[PET-MAD-S 1.6 (machine-learned potential)] monoclinic AlIn3N3Sb (space group Pm, no. 6): lowest zone-center optical phonon frequency (negative if imaginary) = 54.75 1/cm
[PBEsol] tetragonal SiO2 (space group P42/mnm, no. 136), on the lattice of GeO2: lowest zone-center optical phonon frequency (negative if imaginary) = 217.6 1/cm, average ε∞ = 3.921, directionally averaged long-wavelength refractive index = 1.980, extraordinary minus ordinary refractive index = 0.063 [observed: unstrained SiO2 (amorphous): electronic permittivity 2.25; unstrained SiO2 (quartz): refractive index 1.544 (white light); unstrained SiO2 (quartz, P3121): size of the birefringence 0.009 (approximate value)]
[MACE-MPA-0+D3(BJ) (machine-learned potential)] orthorhombic GaAlS2Se (space group Cmc21, no. 36): lowest zone-center optical phonon frequency (negative if imaginary) = 52.73 1/cm
[GFN1-xTB (tight binding)] hexagonal GeC (space group P63/mmc, no. 194), -3.6% uniaxial strain along [0001], other dimensions held (remark: doubtful: it relaxed to a cell whose proportions differ from the given one's by over 8%): lowest zone-center optical phonon frequency (negative if imaginary) = 21.52 1/cm
[MACE-MPA-0 (machine-learned potential)] tetragonal Ni3CoFe4 (space group P4mm, no. 99): lowest zone-center optical phonon frequency (negative if imaginary) = 72.94 1/cm
[PBEsol] monoclinic URbO3Cl (space group P21/m, no. 11), +3% uniaxial strain along [100]: lowest zone-center optical phonon frequency (negative if imaginary) = 37.27 1/cm, average ε∞ = 3.596, directionally averaged long-wavelength refractive index = 1.896
[HSE06] tetragonal Mg3BN3 (space group P4/mmm, no. 123), +1.5% biaxial strain in the (100) plane: lowest zone-center optical phonon frequency (negative if imaginary) = 150.7 1/cm
[SevenNet-0 (machine-learned potential)] orthorhombic Ga2BaO4 (space group Pnma, no. 62): lowest zone-center optical phonon frequency (negative if imaginary) = 40.27 1/cm
[MACE-MPA-0 (machine-learned potential)] Ta3Ir4Al (space group P4/mmm): lowest zone-center optical phonon frequency (negative if imaginary) = 51.18 1/cm
[MACE-MPA-0+D3(BJ) (machine-learned potential)] rhombohedral In2BaO4 (space group R-3m, no. 166): lowest zone-center optical phonon frequency (negative if imaginary) = 46.35 1/cm
[r2SCAN+D3(BJ)] α-KrF2: lowest zone-center optical phonon frequency (negative if imaginary) = 133.8 1/cm
[PET-OMat-S (machine-learned potential)] rhombohedral IrFe2B3 (space group R32, no. 155): lowest zone-center optical phonon frequency (negative if imaginary) = 229.2 1/cm
[r2SCAN] δ-TiH2, +1% uniaxial strain along [110]: lowest zone-center optical phonon frequency (negative if imaginary) = 1061 1/cm
[PBEsol] tetragonal Ru5CrSi4 (space group P4/mmm, no. 123) (remark: not the ground state): lowest zone-center optical phonon frequency (negative if imaginary) = 68.49 1/cm
[GFN1-xTB (tight binding)] orthorhombic In3BP4 (space group Amm2, no. 38): lowest zone-center optical phonon frequency (negative if imaginary) = -104.5 1/cm
[EAM (force field)] tetragonal NiAu4 (space group I4/mmm, no. 139): lowest zone-center optical phonon frequency (negative if imaginary) = 52.93 1/cm
[PET-OMAD-S (machine-learned potential)] tetragonal Rb2TeCl4Br2 (space group I4/mmm, no. 139): lowest zone-center optical phonon frequency (negative if imaginary) = -28.72 1/cm
[PET-MAD-S 1.6 (machine-learned potential)] rhombohedral SnZnH6 (space group R-3, no. 148) (remark: doubtful): lowest zone-center optical phonon frequency (negative if imaginary) = 164.9 1/cm
[WC] cubic In3Na (space group Pm-3m, no. 221): lowest zone-center optical phonon frequency (negative if imaginary) = 63.58 1/cm
[PET-OMat-S (machine-learned potential)] rhombohedral Al2Ga3InN6 (space group R3, no. 146): lowest zone-center optical phonon frequency (negative if imaginary) = 129.0 1/cm
[SevenNet-0 (machine-learned potential)] Rb2SrZn2S4 (space group C2/m): lowest zone-center optical phonon frequency (negative if imaginary) = 44.37 1/cm
[PET-OMat-S (machine-learned potential)] monoclinic Al4CoHf2 (space group Cm, no. 8): lowest zone-center optical phonon frequency (negative if imaginary) = 54.64 1/cm
[r2SCAN] La3Pb7 (space group Cmmm): lowest zone-center optical phonon frequency (negative if imaginary) = 27.31 1/cm
[PET-OMat-S (machine-learned potential)] tetragonal NiV (space group P4/nmm, no. 129): lowest zone-center optical phonon frequency (negative if imaginary) = 184.8 1/cm
[SevenNet-0 (machine-learned potential)] BaIrGa2 (space group R-3m): lowest zone-center optical phonon frequency (negative if imaginary) = 48.62 1/cm
[LDA+U] cubic perovskite UKO3 (remark: doubtful): lowest zone-center optical phonon frequency (negative if imaginary) = 97.48 1/cm
[PET-OMat-S (machine-learned potential)] Fe14CoPb (space group Cmmm): lowest zone-center optical phonon frequency (negative if imaginary) = 67.60 1/cm
[rVV10] Si2H2Cl4 (space group P21/c), at 4 GPa: lowest zone-center optical phonon frequency (negative if imaginary) = 56.55 1/cm
[MACE-MPA-0 (machine-learned potential)] trigonal V3TaMo2C4 (space group P-3m1, no. 164): lowest zone-center optical phonon frequency (negative if imaginary) = -81.91 1/cm
[MACE-MPA-0 (machine-learned potential)] tetragonal PtZrO4 (space group I41md, no. 109): lowest zone-center optical phonon frequency (negative if imaginary) = 85.31 1/cm
[PBEsol] tetragonal ZnCu2Pb2O2S2 (space group I4/mmm, no. 139): lowest zone-center optical phonon frequency (negative if imaginary) = -34.77 1/cm
[HSE06] orthorhombic Al2La2ZnMg (space group Immm, no. 71): lowest zone-center optical phonon frequency (negative if imaginary) = 81.44 1/cm